Simulation summary

[r2SCAN meta-GGA] indium gallium oxide (amorphous, 3 In per 1 Ga), H on metal at an O vacancy holding one H (charge +1) (remark: such values missed their lab check, which had only other elements; a learned potential made the glass; some sites aren't minima in HSE06; some sites include a lasting rearrangement of the glass): size of the quadrupole coupling C_Q of ²H (mean over the 6 sites where it's bonded to 1 In and 1 Ga) = 0.066 MHz
[HSE06 on r2SCAN geometries] amorphous phase of In-Ga-Zn-O with 3:2:1 cation stoichiometry, hydroxyl's H at interstitial H (charge +1) (remark: such values missed their lab check, which had only other elements; a learned potential made the glass; some sites include a lasting rearrangement of the glass): size of the quadrupole coupling C_Q of ²H (mean over 32 sites) = 0.234 MHz, size of the quadrupole coupling C_Q of ²H (lowest of 32 sites) = 0.136 MHz, size of the quadrupole coupling C_Q of ²H (highest of 32 sites) = 0.291 MHz, scatter (1σ) of the size of the quadrupole coupling C_Q of ²H (over 32 sites) = 0.039 MHz, size of the quadrupole coupling C_Q of ²H (mean over the 3 sites where its O is bonded to 1 Ga and 1 Zn) = 0.256 MHz, size of the quadrupole coupling C_Q of ²H (mean over the 4 sites where its O is bonded to 2 In) = 0.235 MHz